Relaxed structures from a DFT study of interstitial Ge at the 90° Shockley partial in Si (Fd-3m)

They can include metastable forms and reference structures, such as a clean host or a free molecule. Learned potentials proposed many of the starting structures, and made any amorphous part.

The defect in the dipole's cell (GeSi576, charge +2), relaxed in r2SCAN:
577
Lattice="18.8433 -18.9121 -0.0004 21.0148 18.9121 -0.0003 0 0 15.3992" pbc="T T T"
Si 16.482 -12.98 0.033
Si 23.092 -12.997 0.044
Si 18.694 -12.198 0.033
Si 25.264 -12.163 0.04
Si 11.941 -9.836 0.023
Si 7.476 -6.653 0.046
Si 9.706 -5.785 0.043
Si 30.792 3.409 0.035
Si 30.748 5.82 0.027
Si 32.979 6.68 0.034
Si 26.266 9.047 0.006
Si 21.789 9.845 0
Si 28.501 9.861 0.025
Si 15.173 12.172 0.017
Si 21.757 12.206 0.031
Si 17.352 12.991 0.022
Si 23.972 12.992 0.042
Si 21.019 -16.156 0.09
Si 16.598 -15.337 0.064
Si 9.692 -3.371 0.066
Si 31.824 -2.924 0.062
Si 5.07 -2.753 0.101
Si 38.021 -0.394 0.125
Si 35.799 0.423 0.138
Si 35.41 2.773 0.06
Si 8.653 2.895 0.129
Si 4.351 3.563 0.097
Si 17.261 15.34 0.062
Si 23.875 15.352 0.08
Si 19.437 16.154 0.072
Si 2.488 0.398 0.174
Si 4.744 -0.397 0.252
Si 31.53 -0.624 0.381
Si 9.091 0.617 0.533
Si 29.33 -0.665 1.37
Si 11.357 0.629 1.431
Si 15.732 -0.394 1.699
Si 19.866 -3.56 1.844
Si 26.428 -3.579 1.837
Si 13.143 -3.47 1.827
Si 28.654 -2.883 1.789
Si 22.103 -2.784 1.845
Si 15.44 -2.739 1.828
Si 22.391 -0.444 1.85
Si 17.991 0.397 1.771
Si 18.283 2.744 1.828
Si 11.778 2.91 1.789
Si 20.521 3.548 1.848
Si 13.991 3.602 1.809
Si 14.054 5.941 1.846
Si 15.308 -9.825 1.923
Si 21.952 -9.849 1.923
Si 28.525 -9.799 1.87
Si 17.536 -9.054 1.917
Si 24.149 -9.043 1.915
Si 30.731 -6.762 1.863
Si 17.552 -6.694 1.881
Si 24.163 -6.698 1.882
Si 32.92 -5.979 1.949
Si 19.782 -5.917 1.878
Si 26.374 -5.924 1.861
Si 13.087 -5.849 1.879
Si 24.7 0.32 1.887
Si 24.998 2.73 1.889
Si 27.345 3.501 1.857
Si 20.633 5.907 1.877
Si 27.384 5.904 1.91
Si 16.26 6.708 1.87
Si 22.868 6.692 1.892
Si 29.643 6.661 1.947
Si 9.692 6.796 1.864
Si 16.282 9.052 1.903
Si 22.904 9.057 1.92
Si 29.625 9.058 1.95
Si 11.901 9.827 1.868
Si 25.135 9.84 1.93
Si 18.48 9.852 1.915
Si 18.446 12.205 1.949
Si 17.714 -16.143 2.005
Si 19.91 -15.352 2.008
Si 13.135 -12.983 1.96
Si 19.798 -12.996 1.967
Si 15.355 -12.191 1.953
Si 21.995 -12.203 1.963
Si 10.831 -9.01 1.951
Si 10.831 -6.61 1.956
Si 6.321 -5.889 1.977
Si 32.868 -3.647 2.005
Si 6.246 -3.517 2.014
Si 35.011 -2.771 1.991
Si 8.466 -2.651 2.027
Si 32.062 2.711 1.96
Si 5.447 2.764 2.033
Si 34.264 3.566 1.978
Si 7.574 3.657 2.042
Si 7.515 5.988 1.971
Si 25.111 12.213 1.961
Si 20.644 12.998 1.96
Si 20.542 15.354 1.998
Si 22.739 16.147 2.012
Si 1.423 -0.405 2.096
Si 34.808 -0.407 2.075
Si 39.032 0.408 2.079
Ge 27.263 0.837 2.105
Si 5.81 0.417 2.203
Si 32.614 0.393 2.157
Si 8.088 -0.314 2.391
Si 12.37 -0.304 3.424
Si 14.662 0.408 3.601
Si 29.39 0.366 3.604
Si 12.021 -2.646 3.745
Si 19.045 -0.407 3.705
Si 21.289 0.406 3.736
Si 14.997 2.752 3.726
Si 10.778 3.758 3.739
Si 18.633 -9.855 3.849
Si 25.229 -9.83 3.845
Si 20.845 -9.075 3.844
Si 27.427 -9.053 3.796
Si 14.192 -9.029 3.846
Si 14.201 -6.654 3.81
Si 20.853 -6.724 3.81
Si 27.423 -6.731 3.789
Si 29.634 -6.014 3.781
Si 16.452 -5.899 3.802
Si 23.063 -5.946 3.806
Si 29.619 -3.694 3.753
Si 23.115 -3.603 3.781
Si 16.537 -3.538 3.761
Si 25.33 -2.889 3.779
Si 18.794 -2.758 3.768
Si 28.658 2.717 3.775
Si 21.599 2.752 3.77
Si 17.219 3.541 3.755
Si 23.864 3.539 3.795
Si 17.325 5.898 3.79
Si 23.979 5.905 3.809
Si 10.784 6.063 3.778
Si 13 6.747 3.775
Si 19.541 6.697 3.805
Si 26.232 6.679 3.825
Si 13.001 9.068 3.79
Si 19.574 9.055 3.835
Si 15.199 9.84 3.832
Si 21.79 9.844 3.848
Si 21.019 -16.157 3.943
Si 16.581 -15.348 3.925
Si 16.469 -12.99 3.889
Si 23.091 -12.998 3.895
Si 18.681 -12.211 3.887
Si 25.264 -12.163 3.89
Si 11.957 -9.811 3.876
Si 7.478 -6.653 3.897
Si 9.708 -5.786 3.895
Si 9.695 -3.371 3.917
Si 31.747 -2.821 3.899
Si 35.386 2.765 3.931
Si 30.912 3.513 3.878
Si 4.351 3.562 3.948
Si 30.795 5.89 3.88
Si 33.016 6.717 3.886
Si 26.263 9.061 3.852
Si 28.502 9.86 3.879
Si 15.169 12.175 3.871
Si 21.759 12.205 3.881
Si 17.345 13 3.877
Si 23.974 12.992 3.892
Si 17.251 15.353 3.92
Si 23.876 15.352 3.931
Si 19.429 16.158 3.931
Si 5.071 -2.753 3.952
Si 25.726 -0.593 3.993
Si 31.554 -0.46 4.044
Si 37.968 -0.396 4.017
Si 2.491 0.398 4.029
Si 8.653 2.895 3.979
Si 4.746 -0.397 4.103
Si 35.714 0.408 4.058
Si 9.094 0.617 4.383
Si 27.945 -0.634 5.127
Si 11.361 0.629 5.28
Si 28.485 -2.889 5.607
Si 15.729 -0.396 5.554
Si 17.986 0.394 5.63
Si 11.781 2.91 5.638
Si 28.522 -9.8 5.72
Si 30.73 -6.776 5.7
Si 17.546 -6.698 5.734
Si 24.116 -6.749 5.739
Si 26.322 -6.026 5.726
Si 13.084 -5.853 5.731
Si 19.775 -5.917 5.732
Si 26.337 -3.716 5.71
Si 19.862 -3.559 5.702
Si 13.141 -3.473 5.679
Si 22.089 -2.764 5.707
Si 15.438 -2.742 5.681
Si 22.291 -0.41 5.674
Si 24.501 0.402 5.709
Si 18.281 2.742 5.679
Si 24.98 2.723 5.694
Si 27.313 3.437 5.661
Si 20.518 3.546 5.699
Si 13.993 3.6 5.659
Si 27.364 5.837 5.715
Si 14.056 5.939 5.695
Si 20.634 5.905 5.726
Si 16.262 6.705 5.719
Si 22.869 6.692 5.74
Si 9.691 6.796 5.714
Si 11.902 9.817 5.712
Si 13.115 -13 5.823
Si 19.79 -13.007 5.818
Si 15.34 -12.204 5.812
Si 21.985 -12.22 5.815
Si 21.932 -9.873 5.775
Si 15.3 -9.835 5.778
Si 17.529 -9.06 5.771
Si 24.125 -9.08 5.769
Si 10.822 -9.02 5.804
Si 10.827 -6.617 5.809
Si 6.322 -5.889 5.827
Si 32.899 -5.946 5.78
Si 32.833 -3.601 5.824
Si 34.981 -2.755 5.844
Si 7.514 5.988 5.821
Si 29.617 6.633 5.798
Si 16.283 9.05 5.75
Si 29.617 9.038 5.803
Si 22.904 9.057 5.768
Si 25.134 9.843 5.781
Si 18.48 9.851 5.763
Si 18.444 12.206 5.797
Si 25.111 12.214 5.812
Si 20.643 12.996 5.81
Si 20.54 15.352 5.849
Si 17.709 -16.149 5.859
Si 19.904 -15.359 5.86
Si 6.249 -3.517 5.864
Si 8.468 -2.65 5.877
Si 1.424 -0.407 5.947
Si 39.033 0.405 5.935
Si 31.999 2.703 5.864
Si 5.448 2.763 5.884
Si 34.222 3.543 5.85
Si 7.575 3.657 5.892
Si 22.738 16.144 5.863
Si 34.578 -0.414 5.972
Si 32.264 0.347 6.112
Si 5.813 0.417 6.053
Si 8.092 -0.313 6.241
Si 12.372 -0.305 7.277
Si 27.759 0.34 7.302
Si 29.595 -3.7 7.546
Si 14.663 0.408 7.456
Si 27.417 -6.758 7.648
Si 29.616 -6.019 7.592
Si 23.149 -3.564 7.635
Si 16.531 -3.545 7.616
Si 18.786 -2.76 7.625
Si 25.359 -2.779 7.612
Si 12.021 -2.646 7.596
Si 19.033 -0.407 7.575
Si 25.547 -0.418 7.611
Si 21.27 0.406 7.607
Si 28.37 2.641 7.608
Si 14.997 2.751 7.577
Si 21.605 2.751 7.619
Si 17.22 3.539 7.607
Si 23.876 3.539 7.625
Si 10.781 3.758 7.589
Si 17.327 5.895 7.64
Si 10.786 6.063 7.627
Si 13.002 6.746 7.624
Si 13.001 9.068 7.637
Si 16.467 -12.992 7.741
Si 23.089 -13.003 7.746
Si 18.68 -12.21 7.738
Si 25.261 -12.171 7.742
Si 11.931 -9.85 7.727
Si 18.635 -9.852 7.701
Si 25.225 -9.839 7.698
Si 14.17 -9.051 7.698
Si 20.848 -9.066 7.696
Si 27.425 -9.073 7.656
Si 7.478 -6.657 7.747
Si 14.19 -6.671 7.661
Si 20.86 -6.711 7.663
Si 16.442 -5.908 7.655
Si 23.07 -5.917 7.659
Si 9.707 -5.788 7.745
Si 30.722 3.374 7.746
Si 30.72 5.793 7.737
Si 23.981 5.901 7.658
Si 19.543 6.695 7.655
Si 26.24 6.655 7.652
Si 32.955 6.662 7.74
Si 26.266 9.042 7.692
Si 19.575 9.054 7.684
Si 15.195 9.849 7.67
Si 21.791 9.842 7.697
Si 28.5 9.856 7.727
Si 15.16 12.189 7.7
Si 21.759 12.203 7.729
Si 17.34 13.002 7.722
Si 23.974 12.99 7.742
Si 21.019 -16.16 7.793
Si 16.574 -15.351 7.776
Si 9.695 -3.373 7.767
Si 31.74 -2.867 7.765
Si 5.072 -2.754 7.801
Si 37.934 -0.401 7.845
Si 35.377 2.761 7.784
Si 8.656 2.895 7.829
Si 4.351 3.559 7.799
Si 23.877 15.35 7.781
Si 17.24 15.354 7.763
Si 19.419 16.155 7.775
Si 2.493 0.395 7.878
Si 35.663 0.398 7.88
Si 4.748 -0.398 7.953
Si 31.258 -0.591 8.111
Si 9.098 0.617 8.232
Si 28.992 -0.628 9.024
Si 11.364 0.63 9.132
Si 15.727 -0.396 9.413
Si 30.722 -6.765 9.532
Si 26.406 -3.604 9.528
Si 13.14 -3.475 9.53
Si 28.614 -2.898 9.474
Si 15.436 -2.742 9.535
Si 22.333 -0.401 9.53
Si 17.983 0.396 9.495
Si 24.561 0.409 9.546
Si 18.284 2.743 9.531
Si 11.782 2.912 9.489
Si 20.523 3.547 9.548
Si 27.259 3.487 9.541
Si 13.995 3.601 9.511
Si 14.057 5.941 9.546
Si 21.946 -9.856 9.624
Si 15.295 -9.841 9.626
Si 28.524 -9.808 9.575
Si 17.525 -9.061 9.62
Si 24.141 -9.052 9.617
Si 17.547 -6.699 9.585
Si 24.152 -6.711 9.583
Si 32.907 -5.976 9.632
Si 13.081 -5.855 9.582
Si 19.776 -5.913 9.584
Si 26.356 -5.941 9.56
Si 19.87 -3.555 9.554
Si 22.099 -2.753 9.556
Si 24.958 2.744 9.557
Si 20.636 5.905 9.577
Si 27.341 5.863 9.585
Si 16.263 6.708 9.565
Si 22.871 6.691 9.588
Si 9.694 6.79 9.567
Si 16.282 9.053 9.591
Si 22.905 9.054 9.618
Si 11.898 9.825 9.553
Si 18.481 9.85 9.611
Si 25.138 9.831 9.625
Si 18.443 12.204 9.642
Si 17.71 -16.148 9.704
Si 19.906 -15.356 9.708
Si 13.101 -13.015 9.667
Si 19.795 -13.001 9.667
Si 15.328 -12.21 9.658
Si 21.992 -12.208 9.664
Si 10.817 -9.025 9.653
Si 10.826 -6.621 9.658
Si 6.321 -5.891 9.676
Si 32.843 -3.645 9.672
Si 6.249 -3.519 9.713
Si 34.979 -2.763 9.691
Si 8.467 -2.652 9.726
Si 31.968 2.664 9.692
Si 5.45 2.762 9.732
Si 34.192 3.528 9.691
Si 7.576 3.655 9.741
Si 7.515 5.986 9.672
Si 29.6 6.629 9.65
Si 29.613 9.034 9.653
Si 25.114 12.205 9.659
Si 20.643 12.993 9.658
Si 20.539 15.35 9.693
Si 22.737 16.143 9.709
Si 1.414 -0.409 9.786
Si 34.608 -0.417 9.831
Si 39.017 0.403 9.763
Si 5.819 0.416 9.899
Si 32.32 0.318 9.966
Si 8.095 -0.315 10.089
Si 12.37 -0.304 11.13
Si 28.03 0.317 11.075
Si 14.662 0.409 11.312
Si 29.648 -3.745 11.414
Si 25.407 -2.752 11.449
Si 12.019 -2.646 11.446
Si 19.057 -0.405 11.431
Si 25.746 -0.412 11.37
Si 28.412 2.648 11.437
Si 15 2.753 11.429
Si 10.78 3.756 11.44
Si 18.641 -9.846 11.548
Si 25.229 -9.832 11.545
Si 20.855 -9.057 11.543
Si 27.424 -9.055 11.499
Si 14.173 -9.048 11.546
Si 14.193 -6.668 11.511
Si 20.877 -6.699 11.509
Si 27.421 -6.735 11.484
Si 29.637 -6.05 11.459
Si 16.445 -5.905 11.504
Si 23.091 -5.899 11.503
Si 16.536 -3.543 11.466
Si 23.186 -3.544 11.472
Si 18.794 -2.757 11.474
Si 21.304 0.406 11.461
Si 21.602 2.754 11.478
Si 17.224 3.542 11.459
Si 23.862 3.549 11.481
Si 17.327 5.9 11.491
Si 23.975 5.908 11.517
Si 10.786 6.06 11.48
Si 19.546 6.693 11.507
Si 26.23 6.669 11.518
Si 12.999 6.752 11.472
Si 12.998 9.075 11.483
Si 19.576 9.051 11.534
Si 15.2 9.835 11.521
Si 15.17 12.166 11.55
Si 21.024 -16.157 11.638
Si 16.573 -15.349 11.619
Si 16.468 -12.99 11.586
Si 23.093 -12.998 11.594
Si 18.683 -12.205 11.585
Si 25.264 -12.165 11.59
Si 11.934 -9.846 11.575
Si 7.476 -6.657 11.596
Si 9.705 -5.788 11.594
Si 9.693 -3.373 11.617
Si 31.785 -2.901 11.623
Si 5.071 -2.755 11.648
Si 35.376 2.759 11.62
Si 30.742 3.386 11.586
Si 4.354 3.562 11.645
Si 30.73 5.8 11.58
Si 32.961 6.668 11.586
Si 26.262 9.05 11.553
Si 21.794 9.835 11.55
Si 28.498 9.857 11.577
Si 21.76 12.198 11.579
Si 17.344 12.997 11.57
Si 23.975 12.984 11.589
Si 17.248 15.349 11.606
Si 23.877 15.346 11.626
Si 19.426 16.155 11.621
Si 37.96 -0.399 11.694
Si 2.499 0.398 11.712
Si 35.703 0.401 11.724
Si 8.654 2.895 11.679
Si 4.751 -0.399 11.794
Si 31.362 -0.618 11.971
Si 9.092 0.617 12.083
Si 29.11 -0.637 12.89
Si 11.356 0.629 12.982
Si 28.65 -2.898 13.321
Si 15.736 -0.396 13.265
Si 18 0.395 13.346
Si 24.698 0.406 13.335
Si 11.78 2.91 13.339
Si 28.523 -9.798 13.421
Si 30.736 -6.778 13.399
Si 17.557 -6.693 13.432
Si 24.164 -6.7 13.429
Si 13.082 -5.853 13.429
Si 19.79 -5.906 13.43
Si 26.369 -5.929 13.408
Si 26.434 -3.589 13.371
Si 13.14 -3.473 13.379
Si 19.889 -3.548 13.398
Si 15.437 -2.741 13.382
Si 22.128 -2.747 13.394
Si 22.428 -0.401 13.361
Si 18.286 2.744 13.386
Si 24.986 2.746 13.395
Si 20.526 3.543 13.407
Si 27.283 3.474 13.374
Si 13.991 3.606 13.358
Si 14.053 5.947 13.395
Si 20.636 5.902 13.435
Si 27.359 5.856 13.436
Si 16.261 6.709 13.418
Si 9.691 6.797 13.415
Si 16.282 9.053 13.448
Si 11.903 9.816 13.412
Si 17.722 -16.142 13.545
Si 13.113 -13.005 13.512
Si 19.801 -12.995 13.513
Si 15.339 -12.203 13.505
Si 21.997 -12.202 13.512
Si 15.303 -9.834 13.474
Si 21.953 -9.848 13.471
Si 17.533 -9.055 13.468
Si 10.82 -9.021 13.501
Si 24.148 -9.043 13.465
Si 10.826 -6.618 13.507
Si 32.925 -5.999 13.484
Si 6.319 -5.889 13.525
Si 32.885 -3.674 13.522
Si 35.008 -2.768 13.544
Si 31.993 2.674 13.529
Si 34.214 3.538 13.535
Si 7.514 5.988 13.521
Si 29.613 6.635 13.495
Si 22.874 6.681 13.453
Si 22.906 9.049 13.478
Si 29.617 9.039 13.501
Si 18.481 9.849 13.46
Si 25.136 9.835 13.483
Si 18.446 12.202 13.49
Si 25.11 12.209 13.514
Si 20.645 12.993 13.505
Si 20.543 15.349 13.54
Si 19.915 -15.349 13.553
Si 6.246 -3.517 13.563
Si 8.465 -2.651 13.576
Si 1.441 -0.406 13.627
Si 39.062 0.412 13.597
Si 5.447 2.763 13.582
Si 7.574 3.657 13.591
Si 22.74 16.143 13.555
Si 34.676 -0.416 13.678
Si 5.808 0.416 13.75
Si 32.407 0.336 13.796
Si 8.087 -0.314 13.94
Si 12.366 -0.304 14.975
Si 28.146 0.295 14.957
Si 25.801 -0.427 15.242
Si 14.655 0.411 15.153
Si 27.426 -9.049 15.35
Si 27.427 -6.727 15.335
Si 29.644 -6.039 15.317
Si 16.449 -5.902 15.35
Si 29.662 -3.728 15.274
Si 16.538 -3.54 15.31
Si 23.19 -3.543 15.32
Si 18.799 -2.758 15.314
Si 25.42 -2.766 15.302
Si 12.019 -2.645 15.294
Si 19.091 -0.409 15.274
Si 21.367 0.394 15.294
Si 21.618 2.743 15.333
Si 28.46 2.669 15.287
Si 14.994 2.755 15.276
Si 17.217 3.544 15.307
Si 23.889 3.511 15.335
Si 10.778 3.758 15.288
Si 17.324 5.901 15.341
Si 10.785 6.063 15.327
Si 12.999 6.751 15.326
Si 13 9.074 15.343
Si 18.648 -9.84 15.397
Si 25.231 -9.828 15.393
Si 20.861 -9.053 15.392
Si 14.179 -9.042 15.394
Si 14.197 -6.663 15.357
Si 20.882 -6.696 15.358
Si 23.098 -5.899 15.352
Si 23.99 5.885 15.381
Si 19.54 6.699 15.356
Si 26.244 6.657 15.369
Si 19.573 9.057 15.385
Si 15.2 9.838 15.379
